Calculated properties

When a (100) film of Fe2CoPdNi2 (about 11 Å thick (on the ordered crystal's own axes), with Au for the outermost Ni) is calculated with DFT-PBEsol, the magnetization M is 1.41 μ_B/atom. We ran optPBE-vdW on the Mg-Zn compound Mg₄Zn₃ (P6₃/m, hexagonal) and found that its electronic density of states near the Fermi level (within about 0.4 eV) is 0.319 states/eV per atom.